We ran HSE06 + spin-orbit coupling on tetragonal mercury cadmium zinc telluride Hg2Cd2ZnTe5 [#119] and found that its thermopower of the undoped material at room temperature assuming DOS-proportional scattering is -1001 μV/K, its thermopower of the undoped material at 600 K assuming DOS-proportional scattering is -500 μV/K and its thermopower of the undoped material at 900 K assuming DOS-proportional scattering is -328 μV/K.
When tetragonal copper gallium tin selenide CuGaSnSe4 [#82] is calculated with r2SCAN + spin-orbit coupling (remark: The undoped crystal's own electrons and holes change the coefficient by 10 μV/K or more up to 10¹⁹ per cm³ at 900 K, and the second set's often at heavier doping and lower temperature too. Those values hang on the gap, and on giving electrons and holes the same relaxation time. r2SCAN usually makes a gap too narrow. HSE06 gives these bands a gap of 1.31 eV), the thermopower of the undoped material at 600 K assuming DOS-proportional scattering is -585 μV/K and the thermopower of the undoped material at 900 K assuming DOS-proportional scattering is -377 μV/K.
We ran r2SCAN + spin-orbit coupling on monoclinic InSiTe3 [#12] (remark: The undoped crystal's own electrons and holes change the coefficient by 10 μV/K or more up to 10¹⁸ per cm³ at 600 K and up to 10¹⁹ at 900 K, and the second set's often at heavier doping and lower temperature too. Those values, of which some even have their sign reversed, hang on the gap, and on giving electrons and holes the same relaxation time. r2SCAN usually makes a gap too narrow. HSE06 gives these bands a gap of 0.91 eV) and found that its thermopower of the undoped material at 600 K assuming DOS-proportional scattering is 120 μV/K and its thermopower of the undoped material at 900 K assuming DOS-proportional scattering is -36 μV/K.
We ran r2SCAN + spin-orbit coupling on AlSiS [R-3m] (remark: The undoped crystal's own electrons and holes change the coefficient by 10 μV/K or more up to 10¹⁸ per cm³ at 900 K, and the second set's often at heavier doping and lower temperature too. Those values hang on the gap, and on giving electrons and holes the same relaxation time. r2SCAN usually makes a gap too narrow. HSE06 gives these bands a gap of 1.47 eV) and found that its thermopower of the undoped material at 600 K assuming DOS-proportional scattering is 402 μV/K and its thermopower of the undoped material at 900 K assuming DOS-proportional scattering is 328 μV/K.
When InAl4Sb5 [Imm2] is calculated with r2SCAN + spin-orbit coupling, the thermopower of the undoped material at 600 K assuming DOS-proportional scattering is 465 μV/K and the thermopower of the undoped material at 900 K assuming DOS-proportional scattering is 318 μV/K.
When monoclinic InCuSeS [#9] is calculated with r2SCAN + spin-orbit coupling (remark: The undoped crystal's own electrons and holes change the coefficient by 10 μV/K or more up to 10¹⁸ per cm³ at 300 K, up to 10¹⁹ at 600 K and up to 10²⁰ at 900 K, and the second set's often at heavier doping and lower temperature too. Those values, of which some even have their sign reversed, hang on the gap, and on giving electrons and holes the same relaxation time. r2SCAN usually makes a gap too narrow. HSE06 gives these bands a gap of 1.00 eV), the thermopower of the undoped material at room temperature assuming DOS-proportional scattering is -357 μV/K, the thermopower of the undoped material at 600 K assuming DOS-proportional scattering is -157 μV/K and the thermopower of the undoped material at 900 K assuming DOS-proportional scattering is -102 μV/K.
We ran HSE06 + spin-orbit coupling on rhombohedral Sn3Bi2Te2S4 [#166] and found that its thermopower of the undoped material at room temperature assuming DOS-proportional scattering is -202 μV/K, its thermopower of the undoped material at 600 K assuming DOS-proportional scattering is -117 μV/K and its thermopower of the undoped material at 900 K assuming DOS-proportional scattering is -87 μV/K.
We ran HSE06 + spin-orbit coupling on cubic intermetallic Cu4Al [#198] and found that its thermopower of the undoped material at room temperature assuming DOS-proportional scattering is -21 μV/K, its thermopower of the undoped material at 600 K assuming DOS-proportional scattering is -31 μV/K and its thermopower of the undoped material at 900 K assuming DOS-proportional scattering is -32 μV/K.
When orthorhombic sodium copper titanium sulfide NaCuTiS3 [#62] is calculated with r2SCAN + spin-orbit coupling (remark: The undoped crystal's own electrons and holes change the coefficient by 10 μV/K or more up to 10¹⁸ per cm³ at 300 K, up to 10²⁰ at 600 K and up to 10²⁰ at 900 K, and the second set's often at heavier doping and lower temperature too. Those values hang on the gap, and on giving electrons and holes the same relaxation time. r2SCAN usually makes a gap too narrow. HSE06 gives these bands a gap of 0.96 eV), the thermopower of the undoped material at room temperature assuming DOS-proportional scattering is 269 μV/K, the thermopower of the undoped material at 600 K assuming DOS-proportional scattering is 134 μV/K and the thermopower of the undoped material at 900 K assuming DOS-proportional scattering is 93 μV/K.
We ran r2SCAN + spin-orbit coupling on Ba6Te2Se3S [C2/m] and found that its thermopower of the undoped material at 900 K assuming DOS-proportional scattering is -558 μV/K.
When monoclinic iridium diphosphide [#14] is calculated with HSE06 + spin-orbit coupling, the thermopower of the undoped material at 600 K assuming DOS-proportional scattering is 428 μV/K and the thermopower of the undoped material at 900 K assuming DOS-proportional scattering is 220 μV/K.
When monoclinic cadmium zinc telluride Cd2ZnTe3 [#9] is calculated with HSE06 + spin-orbit coupling, the thermopower of the undoped material at 900 K assuming DOS-proportional scattering is -818 μV/K.
We ran r2SCAN + spin-orbit coupling on antiperovskite Sr3SbN [#221] (remark: The undoped crystal's own electrons and holes change the coefficient by 10 μV/K or more up to 10¹⁸ per cm³ at 600 K and up to 10¹⁹ at 900 K, and the second set's often at heavier doping and lower temperature too. Those values, of which some even have their sign reversed, hang on the gap, and on giving electrons and holes the same relaxation time. r2SCAN usually makes a gap too narrow. HSE06 gives these bands a gap of 0.86 eV) and found that its thermopower of the undoped material at room temperature assuming DOS-proportional scattering is -175 μV/K, its thermopower of the undoped material at 600 K assuming DOS-proportional scattering is -184 μV/K and its thermopower of the undoped material at 900 K assuming DOS-proportional scattering is -182 μV/K.
We ran HSE06 + spin-orbit coupling on Rb2SnI6 [Fm-3m] and found that its thermopower of the undoped material at room temperature assuming DOS-proportional scattering is -928 μV/K, its thermopower of the undoped material at 600 K assuming DOS-proportional scattering is -486 μV/K and its thermopower of the undoped material at 900 K assuming DOS-proportional scattering is -333 μV/K.
We ran r2SCAN + spin-orbit coupling on orthorhombic copper aluminum zirconium sulfide CuAlZrS4 [#74] (remark: The undoped crystal's own electrons and holes change the coefficient by 10 μV/K or more up to 10¹⁸ per cm³ at 300 K, up to 10¹⁹ at 600 K and up to 10²⁰ at 900 K, and the second set's often at heavier doping and lower temperature too. Those values, of which some even have their sign reversed, hang on the gap, and on giving electrons and holes the same relaxation time. r2SCAN usually makes a gap too narrow. HSE06 gives these bands a gap of 0.86 eV) and found that its thermopower of the undoped material at room temperature assuming DOS-proportional scattering is -361 μV/K, its thermopower of the undoped material at 600 K assuming DOS-proportional scattering is -196 μV/K and its thermopower of the undoped material at 900 K assuming DOS-proportional scattering is -140 μV/K.
We ran r2SCAN + spin-orbit coupling on monoclinic barium platinum phosphide BaPt2P3 [#14] (remark: The undoped crystal's own electrons and holes change the coefficient by 10 μV/K or more up to 10¹⁸ per cm³ at 300 K, up to 10²⁰ at 600 K and up to 10²⁰ at 900 K, and the second set's often at heavier doping and lower temperature too. Those values hang on the gap, and on giving electrons and holes the same relaxation time. r2SCAN usually makes a gap too narrow. HSE06 gives these bands a gap of 0.46 eV) and found that its thermopower of the undoped material at room temperature assuming DOS-proportional scattering is 254 μV/K, its thermopower of the undoped material at 600 K assuming DOS-proportional scattering is 115 μV/K and its thermopower of the undoped material at 900 K assuming DOS-proportional scattering is 41 μV/K.
When alpha-As2Te3 [C2/m] is calculated with r2SCAN + spin-orbit coupling (remark: The undoped crystal's own electrons and holes change the coefficient by 10 μV/K or more up to 10¹⁹ per cm³ at 600 K and up to 10²⁰ at 900 K, and the second set's often at heavier doping and lower temperature too. Those values, of which some even have their sign reversed, hang on the gap, and on giving electrons and holes the same relaxation time. r2SCAN usually makes a gap too narrow. HSE06 gives these bands a gap of 0.58 eV), the thermopower of the undoped material at room temperature assuming DOS-proportional scattering is -353 μV/K, the thermopower of the undoped material at 600 K assuming DOS-proportional scattering is -200 μV/K and the thermopower of the undoped material at 900 K assuming DOS-proportional scattering is -154 μV/K.
When orthorhombic Cu2SiS3 [#44] is calculated with r2SCAN + spin-orbit coupling (remark: The undoped crystal's own electrons and holes change the coefficient by 10 μV/K or more up to 10¹⁹ per cm³ at 600 K and up to 10²⁰ at 900 K, and the second set's often at heavier doping and lower temperature too. Those values, of which some even have their sign reversed, hang on the gap, and on giving electrons and holes the same relaxation time. r2SCAN usually makes a gap too narrow. HSE06 gives these bands a gap of 1.14 eV), the thermopower of the undoped material at room temperature assuming DOS-proportional scattering is -565 μV/K, the thermopower of the undoped material at 600 K assuming DOS-proportional scattering is -296 μV/K and the thermopower of the undoped material at 900 K assuming DOS-proportional scattering is -218 μV/K.
We ran r2SCAN + spin-orbit coupling on 2H-molybdenum(IV) sulfide (remark: The undoped crystal's own electrons and holes change the coefficient by 10 μV/K or more up to 10¹⁸ per cm³ at 900 K, and the second set's often at heavier doping and lower temperature too. Those values hang on the gap, and on giving electrons and holes the same relaxation time. r2SCAN usually makes a gap too narrow. HSE06 gives these bands a gap of 1.42 eV) and found that its thermopower of the undoped material at 600 K assuming DOS-proportional scattering is 724 μV/K and its thermopower of the undoped material at 900 K assuming DOS-proportional scattering is 514 μV/K.
When rhombohedral VAg3Se3S [#160] is calculated with r2SCAN + spin-orbit coupling (remark: The undoped crystal's own electrons and holes change the coefficient by 10 μV/K or more up to 10¹⁸ per cm³ at 600 K and up to 10¹⁹ at 900 K, and the second set's often at heavier doping and lower temperature too. Those values hang on the gap, and on giving electrons and holes the same relaxation time. r2SCAN usually makes a gap too narrow. HSE06 gives these bands a gap of 1.53 eV), the thermopower of the undoped material at 600 K assuming DOS-proportional scattering is 611 μV/K and the thermopower of the undoped material at 900 K assuming DOS-proportional scattering is 428 μV/K.
We ran HSE06 + spin-orbit coupling on orthorhombic strontium indium phosphide Sr3InP3 [#62] and found that its thermopower of the undoped material at 900 K assuming DOS-proportional scattering is -689 μV/K.
We ran r2SCAN + spin-orbit coupling on BaCu2GeS4 [P3121] and found that its thermopower of the undoped material at 900 K assuming DOS-proportional scattering is -735 μV/K.
When tetragonal Al2GeTe4 [#82] is calculated with HSE06 + spin-orbit coupling, the thermopower of the undoped material at 600 K assuming DOS-proportional scattering is -279 μV/K and the thermopower of the undoped material at 900 K assuming DOS-proportional scattering is -147 μV/K.
When monoclinic copper beryllium gallium selenide CuBeGaSe3 [#8] is calculated with r2SCAN + spin-orbit coupling (remark: The undoped crystal's own electrons and holes change the coefficient by 10 μV/K or more up to 10¹⁸ per cm³ at 900 K, and the second set's often at heavier doping and lower temperature too. Those values hang on the gap, and on giving electrons and holes the same relaxation time. r2SCAN usually makes a gap too narrow. HSE06 gives these bands a gap of 1.78 eV), the thermopower of the undoped material at 600 K assuming DOS-proportional scattering is -819 μV/K and the thermopower of the undoped material at 900 K assuming DOS-proportional scattering is -540 μV/K.